We ran GGA-PBEsol on Ge substituting for Si (site 3 of 3) in NbSi7C8 (P-4m2) (1 in 14) and found that its DOS within ~0.4 eV of E_F is 0.260 states/eV per atom. When TaHfS2Se2 (P2/m) is calculated with r2SCAN+D3(BJ), the DOS within ~0.4 eV of E_F is 0.361 states/eV per atom. When Co8N (Fm-3m) is calculated with r2SCAN+rVV10, the DOS within ~0.4 eV of E_F is 0.828 states/eV per atom, the spin polarization near E_F is -66.90 % and the max. atomic spin moment m_s is 2.088 μB. When Nb substituting for Ti in ZrTiFe2 (P4/mmm) (1 in 8) is calculated with LDA, the DOS within ~0.4 eV of E_F is 0.784 states/eV per atom.